Within r²SCAN, the (10-10) face of hP16-tungsten triboride (top layer WB4, then W2B4) is found to have a work function of 5.79 eV.